DFT results

## BaCaHgSb2 [Cmc21]
PBEsol results
formation energy: -0.87 eV per atom